Formula, Method, Remark, Inverse interfacial capacitance density including ionic relaxation [m²/F], Additional equivalent oxide thickness (EOT) including ionic relaxation [angstrom]
disilicon dinitride oxide (100)/titanium aluminide (101), r2SCAN+rVV10, an idealized interface; this method failed its lab check, -2.3, -0.8
rhombohedral lanthanum aluminate (01-12) (distorted by relaxation)/1L-WS2, r2SCAN+rVV10, an idealized interface; this method failed its lab check, 5.7, 2.0